Computed values

At the r2SCAN-D4//ωB97X-D3(BJ) level, gaseous RhO(Me-amd)(CO)2 (Me-amd: N,N'-dimethylacetamidinate) (remark: a species has a lower, rearranged form) shows a singlet–triplet splitting E(T) − E(S) of 13.9 kJ/mol.

At the PW6B95-D3(BJ)//ωB97X-D3(BJ) level, gaseous Mo(N(CH3)2)3(NH2NH) shows a singlet–triplet splitting E(T) − E(S) of 29.8 kJ/mol.

At the PBE0-D3(BJ)//ωB97X-D3(BJ) level, gaseous NiHCl2I (remark: spin-contaminated; a species has a lower, rearranged form) shows a singlet–triplet splitting E(T) − E(S) of 1.1 kJ/mol.